First-principles data

Sr2IrSbO6 [No. 14]
functional: r2SCAN
E_f: -2.06 eV atom⁻¹

Ti15Sn4OsO40 [No. 2]
functional: r²SCANh
E_f: -2.92 eV atom⁻¹